Computed values

1. P63/mmc Er(0001) on P-4m2 CdZnTe2(112) [zincblende (110)], fit 3: r2SCAN+rVV10 (remark: this method failed a lab check: work of separation) work of separation 1.92 J/m²
2. TiAl (101) on a TiO2-terminated cubic perovskite-type SrTiO3 (001) substrate: r2SCAN+rVV10 (remark: this method failed a lab check: a work of adhesion's change between two substrates) work of separation 2.05 J/m², work of adhesion (at most twice the metal's surface energy) 2.05 J/m², contact angle 90.0 degrees
3. Pbcn Rh2O3(100) on P2/c YTaO4(001): r2SCAN+rVV10 work of separation 2.40 J/m², shortest distance across 1.99 Å, interface dipole -0.504 eV
4. cubic ScAs (100)/β-ThCl4 (001), fit 2: r2SCAN+rVV10 (remark: this method failed a lab check: work of separation) work of separation 0.504 J/m²
5. P21/c Ca3WO6(10-1) on I-42d CuInSe2(110): r2SCAN+rVV10 work of separation 1.03 J/m², shortest distance across 1.95 Å, interface dipole -0.934 eV
6. P42/mnm TiO2(101) on Fm-3m Be2C(111): r2SCAN+rVV10 work of separation 1.48 J/m², shortest distance across 1.61 Å, interface dipole 1.03 eV
7. TiN (001) on a TiO2 (001) (anatase type) substrate: r2SCAN+rVV10 (remark: this method failed a lab check: a work of adhesion's change between two substrates) work of separation 1.45 J/m², work of adhesion (at most twice the metal's surface energy) 1.45 J/m², contact angle 101 degrees
8. R3m InSe(0001) on P-1 In4Sn3O12(001): r2SCAN+rVV10 work of separation 0.325 J/m², shortest distance across 2.84 Å, interface dipole -0.389 eV
9. P63/mmc V2GaC(0001) on Pnma YF3(010): r2SCAN+rVV10 (remark: this method failed a lab check: work of separation) work of separation 0.849 J/m²
10. Fd-3m CoCr2O4(100) on P4/nmm CaHI(001): r2SCAN+rVV10 work of separation 0.420 J/m², shortest distance across 2.68 Å, interface dipole 0.494 eV
11. cubic Ge (110)/tetragonal CuInSe2 (110): r2SCAN+rVV10 work of separation 1.53 J/m², shortest distance across 2.34 Å, interface dipole 0.0403 eV
12. orthorhombic Ir3Si4 (100)/hexagonal WC (10-11): r2SCAN+rVV10 work of separation 4.25 J/m², shortest distance across 1.90 Å, contact potential 0.615 eV
13. trigonal Ge2Sb2Te5 (0001)/monoclinic Cu2SiS3 (010): r2SCAN+rVV10 work of separation 0.257 J/m², shortest distance across 2.74 Å, interface dipole -0.838 eV
14. Au(001) on SrF2(110) (fluorite structure): r2SCAN+rVV10 (remark: this method failed a lab check: a work of adhesion's change between two substrates) work of separation 0.500 J/m², work of adhesion (at most twice the metal's surface energy) 0.499 J/m², contact angle 130 degrees
15. tetragonal ZrSiS (001)/hexagonal LaCu2 (0001): r2SCAN+rVV10 work of separation 1.65 J/m², shortest distance across 2.98 Å, contact potential 2.10 eV
16. Ibam Ba2ZnBi2(110) on R-3m RbTmS2(0001): r2SCAN+rVV10 work of separation 0.664 J/m², shortest distance across 3.15 Å, interface dipole 2.75 eV
17. Fd-3m SrPd2(100) on F-43m InP(110): r2SCAN+rVV10 (remark: this method failed a lab check: work of separation) work of separation 1.69 J/m²
18. Pnma PtSi(011) on I4/mmm MoSi2(001), fit 2: r2SCAN+rVV10 work of separation 2.34 J/m², shortest distance across 2.25 Å, contact potential 0.405 eV
19. P63/mmc Co(0001) on Fm-3m PbSe(111): r2SCAN+rVV10 (remark: this method failed a lab check: work of separation) work of separation 0.750 J/m²
20. body-centered cubic W (110)/hexagonal Hf (0001): r2SCAN+rVV10 work of separation 4.98 J/m², shortest distance across 2.65 Å, contact potential 0.249 eV
21. P63/mmc La(0001) on Cmcm NiB(111): r2SCAN+rVV10 work of separation 3.18 J/m², shortest distance across 2.56 Å, contact potential -1.95 eV
22. Au (001) on a ζ-Fe2N-type V2C (110) substrate: r2SCAN+rVV10 work of separation 3.29 J/m², work of adhesion (at most twice the metal's surface energy) 2.79 J/m², contact angle 0 degrees, spacing 1.75 Å
23. trigonal BaMg2Sb2 (10-11)/hexagonal MoSe2 (0001), fit 2: r2SCAN+rVV10 work of separation 0.377 J/m², shortest distance across 2.89 Å, interface dipole -0.346 eV
24. tetragonal TiSb2 (110)/tetragonal Sn (100): r2SCAN+rVV10 work of separation 1.52 J/m², shortest distance across 2.88 Å, contact potential 0.571 eV